Calculated properties

bond-switch-generated a-SiO2 of normal density, reaction Si-O + HBr → Si-Br + H-O of one molecule with one Si-O bond, at one 1.62 Å bond picked for a low transition state, with the attacked Si bonded to 4 O, and the leaving O to 2 Si at an angle of 122° to the bond
functional: PBE0-D3(BJ) on r2SCAN+rVV10 geometries
remark: barely checked against measurements; the glass is a bond-switching model; probably about 0.2 eV too low, to judge by coupled cluster on molecules; the attacked bond doesn't fully break
transition-state energy (relative to the free gas and the empty glass): 0.59 eV
activation barrier (from the molecule's lowest state beside the bond): 0.45 eV